- N2 Ti3 (Pnma, No. 62): DFT-r2SCAN magnetic moment 0.0 μB/atom
- B5 Be1 Hf3 (P$\bar{6}$2m, No. 189): DFT-PBEsol volume 10 Å³/atom
- NiNbVO6 (C2/m), (010) surface: DFT-r2SCAN surface energy 0.8 J/m2
- MgNb6In (Pm-3): DFT-r2SCAN density 7.81 g/cm³, energy above competing phases 148 meV/atom, cohesive energy 5.24 eV/atom, states at Fermi level 1.32 per eV per atom